Simulation summary

* HfCl2I2 (P2/c): HSE06+D3 average I nearest-neighbor distance 2.675 Å
* CoSn2I6 (C2/m), on the lattice of CoPb2I6: DFT-LDA net spin moment 0.3 μB per atom
* CdZn2In2O6 (R3m), (11-20) biaxial strain, ε = -1.5%: DFT (PBEsol) atomic volume 13 Å^3/atom
* HfIr (Cmmm): r2SCAN meta-GGA a-axis lattice constant 6.423 Å, lattice constant b 7.060 Å, cell length c 3.058 Å, D_calc 17.76 g/cm^3, average nearest-neighbour interatomic distance 2.767 Å, mean interatomic distance between hafnium and its 14 nearest neighbouring atoms 3.025 Å